First-principles data

compound	method	dipole moment μ [D]
gaseous Ni(CH3CH2O)Cp	ωB97X-D3(BJ)	1.29